Computed values

With r2SCAN+rVV10, we obtain for CH3PbNO [Pnma] a mean atomic volume of 13.7 Å^3/atom.

Calculations on MgGeSbAs [C2, no. 5] with MACE-MPA-0 (machine-learned potential) yield a mean atomic volume of 28.6 Å^3/atom.